Calculated properties

DFT (LDA) run on Al3N2Sb (space group I-4m2, No. 119) finished: calculated band-gap energy = 0.00 eV
RS-DDH run on In5Ga2P5As2 (space group R3m), +1.5% biaxial strain in the (0001) plane, other dimensions held finished: calculated band-gap energy = 0.59 eV
DD-PBE0 run on hexagonal La2O3 (space group P-3m1), +2.4% shear strain between [0001] and [11-20] finished: calculated band-gap energy = 5.68 eV [experimental value: unstrained La2O3 (P-3m1): band gap = 5.4 eV]
hybrid DFT (HSE06) run on ordered Cd0.2Mg0.2Zn0.6S0.2Te0.8 (space group Cm, No. 8) finished: calculated band-gap energy = 2.07 eV